With r²SCAN ΔSCF, we obtain for the (La_Hf–C_O) defect complex in hafnium zirconate in Pc (polar orthorhombic phase, Hf and Zr in alternate (001) planes, charge +1, on the O site with 2 Hf at 2.12 to 2.24 Å and 2 Zr at 2.15 to 2.26 Å, atom: Zr with 6 O at 2.04 to 2.22 Å and 1 C at 2.36 Å, 2.4 Å from the defect) (remark: such values missed their lab check, which had only other elements) a core-level Zr 3d binding-energy shift (relative to the perfect crystal) of -0.49 eV, an initial-state part of the Zr 3d shift (relative to the perfect crystal) of -0.23 eV and a final-state (screening) part of the Zr 3d shift (relative to the perfect crystal) of -0.26 eV.